| compound | functional | remark | ΔE_ads at the bottom of the step, from the free atom (negative for exothermic adsorption) [eV] |
|---|---|---|---|
| a single Hf adatom at a B step (with a triangular microfacet) of Rh(111) | RPBE | the same calculation in r2SCAN+rVV10 missed its lab check on metal adatoms | -7.658 |
| a single Ir adatom at a B step (with a triangular microfacet) of fcc Co(111) | r²SCAN+rVV10 | this method missed its lab check on metal adatoms; the adatom is metastable, as it's lower once it enters or rearranges the surface | -6.971 |
| Zn adatom at a close-packed Mo(110) step | r²SCAN+rVV10 | this method missed its lab check on metal adatoms; the slab's magnetism may be an artefact | -2.521 |
| Zn adatom at a close-packed Ta(110) step | RPBE | the same calculation in r2SCAN+rVV10 missed its lab check on metal adatoms | -1.477 |
| one Co adatom at the A step of Zn(0001), the step with a square microfacet | DFT (PBEsol) | the same calculation in r2SCAN+rVV10 missed its lab check on metal adatoms; the adatom is metastable, as it's lower once it enters or rearranges the surface | -4.136 |
| Sn adatom at a close-packed Au(100) step | DFT (PBEsol) | the same calculation in r2SCAN+rVV10 missed its lab check on metal adatoms | -4.596 |
| one Mg adatom at the A step of Al(111), the step with a square microfacet | DFT (PBEsol) | the same calculation in r2SCAN+rVV10 missed its lab check on metal adatoms | -1.843 |
| one Ni adatom at the A step of Mg(0001), the step with a square microfacet | RPBE | the same calculation in r2SCAN+rVV10 missed its lab check on metal adatoms; the adatom is metastable, as it's lower once it enters or rearranges the surface | -3.624 |